Relaxed structures from a DFT study of S on O's site near the interface of amorphous Al2O3 on monolayer MoS2

They can include metastable forms and reference structures, such as a clean host or a free molecule. Learned potentials proposed many of the starting structures, and made any amorphous part.

A periodic cell (Al60H8Mo16O93S33, charge +2), relaxed in r2SCAN+rVV10:
210
Lattice="12.6898 0 0 0 10.9897 0 0 0 19.6064" pbc="T T T"
S 3.586 2.124 1.501
S 6.752 2.119 1.5
S 9.915 2.116 1.515
S 1.98 4.855 1.512
S 5.166 4.864 1.499
S 8.333 4.865 1.502
S 11.508 4.866 1.505
S 0.406 7.616 1.484
S 3.591 7.602 1.496
S 6.75 7.612 1.513
S 9.908 7.623 1.506
S 2.015 10.362 1.522
S 5.177 10.355 1.506
S 8.331 10.356 1.518
S 11.467 10.363 1.535
S 0.363 2.124 1.588
Mo 1.994 6.7 3.05
Mo 11.508 6.707 3.046
Mo 2.001 1.212 3.064
Mo 5.167 1.203 3.058
Mo 8.327 1.204 3.068
Mo 11.485 1.192 3.096
Mo 3.582 3.95 3.062
Mo 6.748 3.948 3.063
Mo 0.398 3.966 3.091
Mo 9.919 3.957 3.066
Mo 5.166 6.687 3.066
Mo 8.334 6.691 3.064
Mo 0.391 9.441 3.052
Mo 3.597 9.43 3.059
Mo 6.752 9.443 3.077
Mo 9.909 9.442 3.087
S 0.408 2.114 4.636
S 3.588 2.117 4.612
S 6.742 2.12 4.626
S 9.904 2.132 4.623
S 2.001 4.878 4.626
S 5.165 4.858 4.624
S 8.331 4.861 4.626
S 11.498 4.903 4.606
S 0.409 7.613 4.603
S 3.578 7.604 4.619
S 6.75 7.604 4.631
S 9.924 7.601 4.624
S 1.989 10.347 4.571
S 11.506 10.344 4.643
S 5.162 10.365 4.625
S 8.327 10.367 4.641
H 2.087 10.752 6.605
H 8.27 7.16 6.849
H 9.054 0.743 7.01
O 11.61 3.362 7.054
H 3.166 2.259 7.363
O 2.211 2.607 7.427
O 11.784 6.621 7.47
O 2.28 10.935 7.541
O 9.421 1.319 7.686
Al 12.02 4.869 7.736
O 8.573 6.921 7.739
O 4.757 2.032 7.784
O 12.296 0.607 7.917
Al 11.104 1.975 7.924
O 0.816 8.872 7.9
O 10.573 9.128 7.88
O 6.747 4.53 8.034
O 3.966 4.807 8.012
O 1.074 5.283 8.005
Al 10.33 7.462 8.048
Al 0.855 7.102 8.249
Al 1.252 1.322 8.31
Al 2.34 4.124 8.346
O 2.796 7.528 8.298
Al 12.077 9.84 8.296
Al 5.343 3.586 8.376
Al 2.611 9.361 8.435
O 4.62 9.87 8.405
Al 5.279 0.599 8.648
O 5.722 7.116 8.567
Al 7.21 6.037 8.65
Al 4.075 6.407 8.738
O 6.95 1.046 9.113
Al 5.619 8.716 9.335
Al 8.709 1.486 9.394
O 0.38 2.707 9.38
O 10.465 2.378 9.547
S 10.415 4.952 9.482
O 2.225 1.076 9.757
O 10.315 6.777 9.771
O 2.708 3.817 10.04
O 0.34 7.194 9.978
O 12.166 9.759 10.114
O 5.34 3.419 10.195
O 7.001 9.28 10.192
O 2.285 9.595 10.221
O 9.468 0.06 10.28
O 4.879 0.617 10.423
O 7.628 6.13 10.397
O 3.828 6.108 10.501
Al 1.742 2.527 10.637
O 8.014 2.496 10.71
Al 11.766 2.716 10.75
Al 6.239 1.899 10.839
Al 3.206 0.147 10.923
O 4.763 8.505 10.866
Al 0.797 8.716 10.868
Al 11.08 10.795 11.008
Al 4.062 4.395 11.102
Al 11.702 6.639 11.082
Al 8.296 10.008 11.09
O 12.197 1.076 11.43
Al 8.868 6.985 11.49
Al 3.548 7.488 11.618
O 9.295 8.66 11.71
Al 6.826 5.457 11.847
Al 5.708 9.793 11.822
O 0.543 3.123 11.863
O 10.602 3.395 12.037
O 2.555 1.555 12.111
Al 8.868 3.003 12.127
O 1.866 7.859 12.129
O 7.113 10.979 12.055
O 12.654 5.573 12.239
O 10.287 6.181 12.185
O 12.086 8.129 12.234
O 5.296 4.865 12.398
O 3.992 10.302 12.367
O 5.902 2.143 12.63
O 2.934 4.159 12.578
O 7.712 4.183 12.73
O 10.588 10.499 12.68
O 7.731 6.644 12.843
Al 0.685 1.464 12.853
Al 1.078 4.285 13.134
Al 10.984 4.792 13.105
O 8.864 1.642 13.22
Al 0.685 6.977 13.192
O 6.252 8.843 13.235
Al 10.671 8.824 13.236
O 4.095 7.013 13.255
Al 7.111 1.078 13.639
Al 3.214 2.539 13.642
O 1.351 10.851 13.607
Al 10.32 0.858 13.764
Al 6.072 3.628 13.78
Al 3.119 10.633 13.802
Al 3.598 5.402 13.93
O 11.994 1.395 14.09
O 1.477 2.701 14.15
O 1.744 5.722 14.062
Al 8.1 5.535 14.186
Al 4.956 8.202 14.219
O 12.231 4.239 14.324
O 9.657 4.64 14.319
O 4.319 3.702 14.542
O 9.461 8.352 14.523
O 3.716 1.08 14.616
O 12.281 6.999 14.645
Al 7.507 8.969 14.801
O 11.708 9.532 14.839
O 7.011 10.729 14.836
O 6.9 2.424 14.851
O 6.548 5.063 14.85
O 3.664 9.314 14.867
Al 0.274 10.755 15.016
O 9.81 0.267 15.286
Al 12.593 2.654 15.399
O 6.062 8.089 15.557
Al 0.013 5.477 15.736
O 3.817 5.834 15.688
O 8.409 6.346 15.828
Al 9.998 7.008 15.928
Al 12.589 8.181 15.994
O 1.194 9.421 16.032
Al 9.882 4.189 16.06
Al 10.064 9.67 16.127
O 0.525 1.078 16.213
O 10.811 2.674 16.245
Al 4.106 1.219 16.361
Al 4.29 4.237 16.437
O 10.974 5.556 16.401
O 0.644 3.943 16.522
Al 2.905 9.35 16.463
O 8.294 9.424 16.468
Al 6.996 2.554 16.627
Al 9.863 1.255 16.749
Al 7.031 5.29 16.657
O 1.007 6.781 16.674
Al 7.096 10.822 16.692
O 3.315 2.733 16.751
O 8.316 3.93 16.81
O 10.95 8.204 16.792
O 5.747 1.105 16.878
Al 2.737 6.459 16.972
O 5.857 3.88 17.072
O 8.168 1.256 17.193
Al 5.592 7.905 17.246
O 3.028 10.983 17.169
O 3.661 7.989 17.303
O 10.597 10.836 17.541
Al 1.985 3.556 17.564
Al 1.389 0.585 17.651
O 6.276 6.446 17.735
O 6.002 9.604 17.753
O 2.969 4.96 17.854
H 11.399 10.674 18.086
H 5.495 10.054 18.441
O 1.527 2.145 18.546
O 0.357 10.502 18.511
H 0.599 9.968 19.269
H 0.963 2.193 19.353

A periodic cell (Al60H8Mo16O93S33, charge +4), relaxed in r2SCAN+rVV10:
210
Lattice="12.6898 0 0 0 10.9897 0 0 0 19.6064" pbc="T T T"
S 0.278 1.658 1.549
S 3.473 1.654 1.485
S 6.637 1.653 1.472
S 9.815 1.651 1.478
S 1.876 4.403 1.513
S 5.05 4.403 1.476
S 8.223 4.403 1.468
S 11.407 4.403 1.473
S 3.472 7.144 1.484
S 6.635 7.148 1.479
S 0.303 7.152 1.474
S 9.808 7.157 1.473
S 1.899 9.887 1.509
S 5.054 9.89 1.489
S 8.226 9.893 1.476
S 11.386 9.895 1.491
Mo 1.891 0.739 3.043
Mo 5.056 0.739 3.034
Mo 8.219 0.737 3.022
Mo 11.391 0.729 3.048
Mo 3.472 3.488 3.041
Mo 6.639 3.489 3.025
Mo 9.812 3.496 3.023
Mo 1.885 6.237 3.038
Mo 5.056 6.227 3.035
Mo 8.219 6.231 3.02
Mo 11.397 6.24 3.017
Mo 0.282 8.977 3.034
Mo 3.48 8.967 3.046
Mo 6.644 8.978 3.033
Mo 9.809 8.982 3.037
Mo 0.285 3.501 3.068
S 0.296 1.655 4.599
S 3.482 1.653 4.582
S 6.643 1.659 4.581
S 9.805 1.665 4.563
S 1.89 4.415 4.599
S 5.064 4.398 4.589
S 8.223 4.405 4.577
S 11.38 4.425 4.567
S 0.289 7.147 4.583
S 3.476 7.138 4.598
S 6.644 7.145 4.587
S 9.808 7.147 4.574
S 1.879 9.879 4.567
S 5.064 9.896 4.591
S 8.225 9.899 4.587
S 11.393 9.888 4.594
H 2.106 10.715 6.575
H 8.831 1.44 6.922
H 8.409 7.117 6.875
O 11.612 3.238 7.107
H 3.285 2.373 7.357
O 2.296 2.719 7.376
O 2.37 0.005 7.466
O 10.91 8.84 7.587
O 9.366 1.42 7.719
O 12.409 0.577 7.802
O 4.76 2.138 7.757
O 8.554 7.034 7.827
Al 11.109 1.822 7.939
O 0.993 8.853 7.856
O 4.077 4.921 8.005
O 1.146 5.405 8.012
O 6.811 4.624 8.05
Al 1.343 1.372 8.184
Al 12.327 4.388 8.164
O 11.138 5.881 8.181
Al 12.206 9.78 8.218
Al 2.483 4.228 8.319
Al 5.427 3.657 8.403
Al 10.226 7.506 8.38
O 2.963 7.617 8.43
O 4.63 9.951 8.425
Al 1.196 7.178 8.464
Al 2.73 9.474 8.477
O 5.794 7.232 8.62
Al 5.24 0.696 8.656
Al 7.246 6.129 8.707
Al 4.216 6.471 8.827
O 6.902 1.099 9.083
O 0.416 3.002 9.24
Al 8.638 1.388 9.409
Al 5.627 8.814 9.408
O 2.208 1.233 9.698
O 10.716 1.851 9.7
S 10.669 4.989 9.65
O 2.777 3.939 10.021
O 0.301 7.351 9.967
O 12.146 9.929 10.008
O 10.129 7.577 10.111
O 5.372 3.479 10.2
O 2.243 9.767 10.212
O 9.356 10.929 10.19
O 6.944 9.379 10.35
O 4.838 0.721 10.418
O 7.671 6.268 10.42
Al 1.777 2.674 10.611
O 3.876 6.199 10.552
O 8.068 2.528 10.665
Al 11.84 2.815 10.746
Al 11.09 0.151 10.793
Al 3.163 0.288 10.934
Al 6.248 1.949 10.888
O 4.683 8.635 10.89
Al 0.726 8.901 10.893
Al 4.126 4.496 11.14
Al 11.561 6.844 11.062
Al 8.248 10.123 11.242
O 12.455 1.2 11.382
Al 8.902 7.252 11.504
Al 3.534 7.575 11.671
O 0.579 3.337 11.786
Al 5.657 9.948 11.827
O 10.598 3.595 11.877
Al 6.88 5.635 11.859
O 7.035 0.225 12.039
O 2.591 1.742 12.069
Al 8.872 3.134 12.079
O 1.847 7.986 12.107
O 9.131 8.899 12.108
O 12.613 5.761 12.225
O 12.07 8.337 12.214
O 10.242 6.351 12.264
O 5.364 4.999 12.375
O 3.966 10.473 12.389
O 10.668 10.78 12.534
O 2.949 4.359 12.595
O 5.88 2.313 12.651
O 7.747 4.321 12.699
Al 0.754 1.617 12.853
O 7.725 6.813 12.869
Al 1.058 4.467 13.094
Al 10.985 4.96 13.082
O 8.884 1.806 13.213
Al 0.611 7.161 13.157
O 6.222 9.033 13.246
Al 10.66 9.115 13.219
O 4.074 7.138 13.336
O 1.415 0.05 13.647
Al 3.245 2.712 13.617
Al 10.356 1.02 13.733
Al 7.111 1.258 13.659
Al 6.119 3.817 13.739
Al 3.162 10.812 13.858
Al 3.495 5.573 14.019
O 12.026 1.578 14.059
O 1.504 2.876 14.103
O 1.674 5.891 14.089
Al 8.15 5.696 14.178
Al 4.959 8.369 14.241
O 12.234 4.381 14.277
O 9.672 4.733 14.303
O 4.36 3.879 14.513
O 12.239 7.177 14.633
O 9.514 8.603 14.625
O 3.731 1.285 14.656
Al 7.537 9.129 14.819
O 11.788 9.709 14.756
O 7.036 10.897 14.838
O 6.919 2.613 14.853
O 6.588 5.229 14.867
O 3.668 9.479 14.914
Al 0.288 10.966 15.01
O 9.86 0.41 15.264
Al 12.622 2.847 15.376
O 6.08 8.232 15.563
Al 0.083 5.669 15.68
O 3.706 5.875 15.832
O 8.495 6.516 15.803
Al 10.101 7.183 15.877
Al 12.611 8.384 15.949
Al 9.943 4.361 16.048
Al 10.031 9.819 16.149
O 0.542 1.285 16.202
O 10.855 2.839 16.237
O 1.173 9.672 16.168
Al 4.46 4.331 16.292
Al 4.108 1.434 16.409
O 11.04 5.719 16.375
O 0.71 4.135 16.462
Al 2.911 9.524 16.509
O 8.269 9.615 16.522
Al 7.063 2.748 16.626
O 1.025 7.018 16.625
Al 7.096 0.024 16.696
Al 9.894 1.429 16.712
Al 7.127 5.487 16.664
O 3.383 3.005 16.833
O 8.384 4.112 16.825
O 11.003 8.405 16.795
O 5.763 1.312 16.89
O 5.943 4.078 17.109
Al 2.691 6.615 17.126
O 3.046 0.192 17.206
O 8.201 1.435 17.172
Al 5.611 8.087 17.255
O 3.678 8.152 17.342
O 10.596 0.03 17.552
Al 1.379 0.763 17.639
Al 1.993 3.817 17.61
O 6.372 6.657 17.748
O 5.976 9.803 17.749
H 11.392 10.915 18.107
O 2.659 5.278 18.221
H 5.365 10.283 18.32
O 1.508 2.346 18.532
H 0.45 9.858 18.733
O 0.399 10.816 18.722
H 0.892 2.376 19.282

A periodic cell (Al60H8Mo16O93S33, charge +3, net moment 1 μB), relaxed in r2SCAN+rVV10:
210
Lattice="12.6898 0 0 0 10.9897 0 0 0 19.6064" pbc="T T T"
S 3.577 1.927 1.508
S 6.741 1.928 1.505
S 9.908 1.924 1.512
S 1.977 4.664 1.514
S 5.157 4.674 1.501
S 8.323 4.676 1.499
S 11.504 4.675 1.494
S 0.404 7.43 1.478
S 3.585 7.416 1.498
S 6.74 7.424 1.512
S 9.9 7.436 1.499
S 2.008 10.166 1.524
S 5.164 10.167 1.513
S 8.323 10.169 1.516
S 11.467 10.17 1.529
S 0.362 1.926 1.587
Mo 1.989 6.508 3.045
Mo 11.502 6.52 3.031
Mo 0.385 9.251 3.046
Mo 1.993 1.014 3.068
Mo 5.158 1.013 3.064
Mo 8.319 1.015 3.066
Mo 11.479 1.002 3.089
Mo 0.388 3.775 3.087
Mo 3.574 3.759 3.063
Mo 6.74 3.761 3.061
Mo 9.913 3.769 3.056
Mo 5.159 6.497 3.063
Mo 8.324 6.503 3.055
Mo 3.586 9.239 3.064
Mo 6.743 9.253 3.073
Mo 9.904 9.254 3.078
S 0.396 1.929 4.63
S 3.579 1.926 4.612
S 6.737 1.933 4.622
S 9.903 1.946 4.61
S 1.992 4.689 4.617
S 5.159 4.669 4.62
S 8.326 4.676 4.616
S 11.489 4.716 4.583
S 0.401 7.422 4.589
S 3.572 7.409 4.616
S 6.745 7.415 4.623
S 9.919 7.414 4.607
S 1.979 10.148 4.577
S 5.157 10.171 4.624
S 8.323 10.175 4.632
S 11.5 10.153 4.633
H 2.017 10.764 6.611
H 8.259 7.228 6.867
H 9.134 0.652 7.105
O 11.613 3.405 7.052
H 3.173 2.308 7.366
O 2.216 2.659 7.415
O 11.781 6.646 7.462
O 2.271 10.983 7.521
O 9.434 1.349 7.694
O 8.575 6.97 7.747
O 4.76 2.087 7.777
Al 12.027 4.901 7.774
O 12.299 0.65 7.907
Al 11.113 2.021 7.942
O 0.815 8.917 7.883
O 10.578 9.166 7.85
O 6.75 4.588 8.028
O 3.973 4.862 8.008
O 1.082 5.33 8.003
Al 10.335 7.5 8.052
Al 0.861 7.149 8.249
Al 1.254 1.373 8.304
Al 2.352 4.174 8.344
O 2.799 7.582 8.292
Al 12.076 9.883 8.293
Al 5.35 3.64 8.381
Al 2.615 9.415 8.435
O 4.617 9.928 8.404
O 5.724 7.174 8.567
Al 5.28 0.657 8.655
Al 7.209 6.091 8.662
Al 4.078 6.462 8.742
O 6.951 1.108 9.115
Al 5.619 8.774 9.338
Al 8.708 1.546 9.405
O 0.37 2.755 9.371
O 10.459 2.451 9.549
S 10.409 4.995 9.493
O 2.235 1.134 9.745
O 10.321 6.824 9.77
O 2.707 3.868 10.038
O 0.337 7.249 9.972
O 12.159 9.811 10.107
O 5.339 3.472 10.196
O 7.001 9.341 10.191
O 2.277 9.654 10.214
O 9.469 0.12 10.285
O 4.879 0.67 10.429
O 7.627 6.187 10.406
O 3.828 6.162 10.501
Al 1.737 2.579 10.634
O 8.012 2.554 10.72
Al 6.239 1.954 10.85
Al 11.759 2.773 10.76
Al 3.202 0.202 10.924
O 4.759 8.565 10.867
Al 0.794 8.771 10.866
Al 11.08 10.846 11.013
Al 4.061 4.449 11.104
Al 11.699 6.701 11.085
Al 8.291 10.069 11.095
O 12.197 1.13 11.43
Al 8.861 7.048 11.504
Al 3.549 7.542 11.619
O 9.293 8.722 11.716
Al 5.7 9.858 11.826
O 0.539 3.182 11.857
Al 6.821 5.52 11.857
O 10.597 3.451 12.047
O 7.106 0.054 12.056
O 2.543 1.605 12.11
Al 8.862 3.064 12.139
O 1.866 7.915 12.122
O 12.651 5.633 12.236
O 10.283 6.244 12.189
O 12.087 8.191 12.229
O 5.291 4.924 12.403
O 3.982 10.359 12.372
O 5.894 2.204 12.639
O 2.932 4.212 12.578
O 7.706 4.245 12.741
O 10.589 10.558 12.687
Al 0.683 1.521 12.857
O 7.723 6.709 12.854
Al 1.074 4.345 13.13
Al 10.977 4.854 13.109
O 8.858 1.701 13.231
Al 0.687 7.035 13.186
O 6.241 8.91 13.242
Al 10.674 8.883 13.241
O 4.092 7.072 13.258
Al 7.105 1.14 13.646
Al 3.211 2.6 13.643
O 1.347 10.91 13.63
Al 10.316 0.918 13.767
Al 6.069 3.691 13.786
Al 3.113 10.695 13.808
Al 3.594 5.461 13.933
O 11.991 1.454 14.096
O 1.472 2.763 14.148
O 1.741 5.78 14.061
Al 8.094 5.599 14.196
Al 4.944 8.264 14.223
O 12.228 4.305 14.323
O 9.652 4.707 14.325
O 4.314 3.765 14.547
O 9.467 8.418 14.535
O 3.713 1.142 14.622
O 12.286 7.068 14.639
Al 7.498 9.032 14.807
O 11.722 9.592 14.843
O 7.009 10.793 14.845
O 6.893 2.487 14.86
O 6.542 5.127 14.862
O 3.635 9.367 14.874
Al 0.259 10.841 15.031
O 9.816 0.327 15.294
Al 12.59 2.73 15.399
O 6.053 8.15 15.562
Al 0.015 5.549 15.73
O 3.813 5.898 15.695
O 8.403 6.414 15.838
Al 9.993 7.078 15.935
Al 12.585 8.252 15.984
Al 9.881 4.26 16.065
O 1.163 9.523 16.133
Al 10.059 9.735 16.137
O 0.522 1.164 16.223
O 10.809 2.745 16.248
Al 4.106 1.291 16.365
Al 4.295 4.301 16.434
O 10.975 5.628 16.401
O 0.643 4.02 16.521
Al 2.9 9.42 16.477
O 8.291 9.487 16.479
Al 6.996 2.623 16.633
Al 9.86 1.328 16.747
Al 7.031 5.359 16.667
O 1.008 6.86 16.67
Al 7.096 10.889 16.697
O 3.314 2.804 16.76
O 8.316 3.999 16.821
O 10.953 8.274 16.802
O 5.744 1.172 16.89
Al 2.736 6.527 16.975
O 5.856 3.949 17.086
O 3.035 0.063 17.185
O 8.167 1.324 17.2
Al 5.589 7.973 17.25
O 3.658 8.059 17.319
Al 1.391 0.653 17.648
Al 1.981 3.633 17.563
O 10.599 10.914 17.553
O 6.279 6.518 17.752
O 6.001 9.673 17.76
O 2.958 5.037 17.874
H 11.399 10.795 18.105
H 5.437 10.147 18.382
O 1.525 2.224 18.548
O 0.369 10.703 18.676
H 0.533 9.793 18.926
H 0.94 2.245 19.333

A periodic cell (Al60H8Mo16O93S33, charge +2), relaxed in r2SCAN+rVV10:
210
Lattice="12.6898 0 0 0 10.9897 0 0 0 19.6064" pbc="T T T"
S 3.597 2.02 1.506
S 6.761 2.018 1.508
S 9.924 2.015 1.522
S 1.989 4.754 1.517
S 5.175 4.762 1.504
S 8.342 4.763 1.507
S 11.516 4.765 1.507
S 0.417 7.518 1.488
S 3.599 7.501 1.502
S 6.757 7.513 1.516
S 9.914 7.526 1.506
S 2.024 10.256 1.528
S 5.185 10.254 1.514
S 8.339 10.257 1.523
S 11.478 10.261 1.54
S 0.373 2.021 1.592
Mo 11.515 6.611 3.043
Mo 2.011 1.108 3.067
Mo 5.176 1.102 3.066
Mo 8.336 1.102 3.075
Mo 11.496 1.091 3.1
Mo 3.591 3.847 3.067
Mo 6.758 3.847 3.069
Mo 0.407 3.866 3.096
Mo 9.928 3.858 3.072
Mo 2.003 6.598 3.056
Mo 5.175 6.585 3.071
Mo 8.342 6.591 3.066
Mo 0.401 9.339 3.06
Mo 3.606 9.327 3.067
Mo 6.761 9.341 3.083
Mo 9.917 9.342 3.09
S 0.421 2.012 4.637
S 3.596 2.015 4.618
S 6.751 2.02 4.633
S 9.916 2.029 4.63
S 2.009 4.776 4.63
S 5.174 4.756 4.629
S 8.34 4.763 4.63
S 11.508 4.815 4.604
S 0.414 7.51 4.61
S 3.587 7.5 4.626
S 6.759 7.502 4.634
S 9.931 7.502 4.625
S 1.999 10.244 4.581
S 11.514 10.243 4.648
S 5.172 10.262 4.632
S 8.337 10.265 4.648
H 2.055 10.744 6.61
H 8.356 7.08 6.849
O 11.693 3.32 6.973
H 9.159 0.613 7.143
H 3.162 2.271 7.373
O 2.2 2.615 7.432
O 2.246 10.929 7.546
O 11.693 6.576 7.62
O 9.443 1.311 7.747
Al 12.003 4.827 7.735
O 4.718 2.046 7.788
Al 11.129 1.978 7.849
O 8.572 6.902 7.777
O 0.779 8.86 7.91
O 10.545 9.14 7.885
O 12.277 0.611 7.95
O 6.726 4.531 8.032
O 3.952 4.827 8.012
O 1.049 5.284 7.992
Al 10.28 7.488 8.242
Al 1.25 1.33 8.319
Al 2.328 4.141 8.341
Al 0.801 7.091 8.283
O 2.765 7.532 8.305
Al 12.05 9.833 8.313
Al 5.317 3.6 8.378
Al 2.579 9.352 8.441
O 4.597 9.877 8.414
Al 5.218 0.606 8.65
Al 7.188 6.043 8.647
O 5.705 7.135 8.563
Al 4.059 6.431 8.739
O 6.897 1.042 9.081
Al 5.631 8.736 9.338
Al 8.588 1.458 9.38
O 0.385 2.711 9.39
S 10.401 4.487 9.431
O 10.471 2.655 9.463
O 2.234 1.089 9.758
O 2.702 3.85 10.039
O 10.223 7.019 9.953
O 0.321 7.203 10.009
O 12.161 9.786 10.131
O 5.312 3.419 10.195
O 7.029 9.312 10.17
O 2.268 9.603 10.227
O 9.476 0.148 10.304
O 4.86 0.625 10.436
O 7.608 6.146 10.377
O 3.816 6.144 10.503
Al 1.766 2.544 10.643
O 8.001 2.505 10.694
Al 11.818 2.8 10.785
Al 3.187 0.149 10.933
Al 6.196 1.917 10.866
O 4.773 8.537 10.872
Al 0.779 8.725 10.887
Al 11.087 10.816 11.037
Al 4.061 4.435 11.105
Al 11.629 6.699 11.09
Al 8.288 10.05 11.116
O 12.172 1.137 11.411
Al 8.931 7.029 11.39
Al 3.541 7.526 11.622
Al 6.839 5.523 11.848
O 9.255 8.734 11.809
Al 5.688 9.83 11.834
O 0.565 3.161 11.869
O 7.079 0.047 12.036
O 2.55 1.581 12.114
Al 8.85 3.026 12.129
O 10.597 3.394 12.056
O 1.856 7.888 12.142
O 12.634 5.602 12.237
O 10.273 6.202 12.249
O 12.068 8.171 12.256
O 5.305 4.909 12.382
O 3.967 10.317 12.379
O 5.877 2.183 12.645
O 2.936 4.197 12.58
O 7.706 4.215 12.712
O 10.619 10.547 12.708
O 7.766 6.694 12.809
Al 0.685 1.505 12.87
Al 1.075 4.333 13.141
Al 10.972 4.816 13.124
O 8.845 1.658 13.212
Al 0.657 7.01 13.192
O 6.247 8.892 13.242
Al 10.62 8.855 13.229
O 4.095 7.055 13.258
Al 3.219 2.584 13.647
O 1.341 10.893 13.621
Al 7.095 1.121 13.653
Al 10.315 0.908 13.778
Al 6.075 3.686 13.775
Al 3.109 10.67 13.82
Al 3.587 5.45 13.937
O 11.99 1.449 14.094
O 1.737 5.764 14.063
O 1.48 2.744 14.153
Al 8.12 5.592 14.163
Al 4.956 8.243 14.227
O 12.23 4.277 14.334
O 9.641 4.634 14.329
O 4.319 3.756 14.544
O 3.715 1.122 14.619
O 9.458 8.408 14.561
O 12.278 7.041 14.663
O 6.562 5.12 14.833
Al 7.513 9.011 14.816
O 7.01 10.772 14.842
O 6.898 2.475 14.852
O 3.663 9.355 14.882
O 11.701 9.581 14.883
Al 0.269 10.796 15.036
O 9.804 0.318 15.298
Al 12.589 2.701 15.412
O 6.065 8.132 15.564
Al 0.01 5.523 15.748
O 3.811 5.885 15.692
O 8.418 6.386 15.82
Al 10.002 7.053 15.949
Al 12.585 8.229 16.009
Al 9.874 4.226 16.07
O 1.197 9.467 16.054
Al 10.069 9.712 16.133
O 0.526 1.127 16.221
O 10.811 2.716 16.263
Al 4.105 1.268 16.365
Al 4.285 4.287 16.438
O 10.969 5.592 16.407
O 0.645 3.99 16.531
Al 2.909 9.395 16.479
O 8.292 9.477 16.486
Al 6.995 2.604 16.629
Al 7.035 5.339 16.644
O 1.006 6.825 16.688
Al 7.096 10.87 16.702
Al 9.86 1.298 16.765
O 3.311 2.781 16.751
O 8.311 3.975 16.824
O 10.95 8.243 16.82
O 5.746 1.155 16.88
Al 2.736 6.508 16.982
O 5.855 3.933 17.06
O 3.032 0.042 17.178
O 8.164 1.306 17.203
Al 5.595 7.95 17.253
O 3.664 8.034 17.318
Al 1.986 3.606 17.574
O 10.596 10.881 17.553
Al 1.393 0.637 17.658
O 6.286 6.491 17.732
O 5.995 9.651 17.758
O 2.974 5.008 17.86
H 11.394 10.722 18.102
H 5.489 10.096 18.449
O 0.36 10.573 18.537
O 1.534 2.197 18.556
H 0.618 10.001 19.261
H 0.97 2.227 19.362
